crystal; symmetry; theory; result
NbRu; P4/mmm; r2SCAN; "magnetisation 0.15 T; spin polarisation at Fermi level 34 %"
BaAg₂NpBr₈; P-1; r2SCAN+U; magnetisation 0.083 T